Calculated properties

insertion VOCl3(g) + SiF2(g) → VO(SiClF2)Cl2(g) | transition-state theory with Eckart tunneling on ωB97M-V//ωB97X-D3(BJ) (remark: this method missed its lab check on rates; may be far slower at low pressure) | common logarithm of the limiting high-pressure reaction probability per collision at 100 °C: -6.5 | common logarithm of the limiting high-pressure reaction probability per collision at 200 °C: -6.1 | common logarithm of the limiting high-pressure reaction probability per collision at 300 °C: -5.9 | common logarithm of the limiting high-pressure reaction probability per collision at 400 °C: -5.7
InGaZnO4 in P2/m, N at the O position neighboring H at an interstitial site (N_O–H_i), with its cations ordered, on the O site with 2 Ga + 2 Zn neighbours at a mean 2.03 Å, net spin 1 μB at charge +1 and 0 μB at charge 0, in a metastable form at charge 0 | r2SCAN + one-dimensional multiphonon theory with HSE06 coupling (remark: one charge is never the lowest (negative U); the pair isn't bound at some charges; from an extrapolated curve; near or past the s-wave limit, so it only shows fast capture; depends on where the coupling is taken; such values missed their lab check badly, and real capture can be far faster) | hole capture cross section by direct multiphonon emission at 300 K for the defect in charge state 0: 2.9e-14 cm²
the reaction Ru(Me-amd)2(CO)2* + H* → Ru(Me-amd)(CO)2* + HMe-amd* on Ru(0001) precovered with 10.1 H per nm², 1.59 nm² cell, HMe-amd: N,N'-dimethylacetamidine, Me-amd: N,N'-dimethylacetamidinate | optB88-vdW//rev-vdW-DF2 (remark: the same calculation in rev-vdW-DF2 missed its lab check on clean surfaces' barriers; the search may have missed a lower arrangement of the layer; the barrier may be too low, as DFT didn't follow the whole path) | activation barrier with respect to the separately adsorbed reactants: 1.38 eV
amorphous Al2SiO5, one Ne atom | r2SCAN+rVV10 (remark: not checked against measurements; a learned potential made the glass; in some cells counted from a lower form of the glass) | migration barrier from the lowest-energy site to the highest saddle point on the most favorable path through the glass, median across 5 simulation cells: 1.62 eV | diffusion barrier height ΔE‡ + ΔZPE (highest point of the easiest path through the glass minus the lowest site, median of 5 cells): 1.63 eV
In–As bond cleavage in In(OH)2(H2O)-AsH2 (a cluster model of InAs) by HCl in aqueous solution, 3 further explicit waters, etchant at 1 mol/L, its parts already together, a path on which the metal first binds the new group | DLPNO-CCSD(T)/CBS//B3LYP-D4 plus ωB97M-V/SMD solvation (remark: this method missed its lab check; includes the metal's uptake of water; the metal may hold too few waters) | G(TS1) − G(separated reactants) for In-Cl formation and In-O cleavage at 25 °C: -35.9 kJ mol⁻¹ | Gibbs energy of the 2nd intermediate with respect to the infinitely separated reactants at 25 °C (bond retained, new group other than water coordinated to the metal): -22.0 kJ mol⁻¹ | ΔG(separated reactants → product complex) at 25 °C: -29.5 kJ mol⁻¹
bare (001) surface of monoclinic ZrO2, surface Zr atom (bonded to 6 O; 0.9 Å below the adsorbate-free surface's top heavy atom) beside reacted EtOH (split into C2H5O (on Zr) and H (on O)), coverage 0.93 per nm² | PBEsol ΔSCF on r2SCAN+rVV10 geometries (remark: its lab check passed, but had no case like this; the surface is metastable, as it has a lower form; its calibration, in a metal, may not carry over; other products may be lower; less sure for a transition metal in a compound) | Zr 3d5/2 BE (vs. E_vac of the adsorbate-free surface, one-point calibration to experiment): 187.01 eV
BN in F-43m, interstitial Ta | r2SCAN meta-GGA (remark: the guest may have taken a host atom's site) | net atomic charge of Ta from Bader analysis, defect charge state +3: 2.42 e | net atomic charge of Ta from Bader analysis, defect charge state +1: 2.12 e | net atomic charge of Ta from Bader analysis, defect charge state 0: 2.02 e
Si at the Σ11 (332)[1-10] symmetric tilt grain boundary in fcc Al, substituting for Al, 2.67 solute atoms per nm² | r2SCAN meta-GGA | nearest-neighbour Si–Al spacing (minimum): 2.56 Å | shortest Si–Si interatomic distance: 2.82 Å | extra boundary-normal displacement of the grains compared with the clean boundary (positive = expansion): -0.11 Å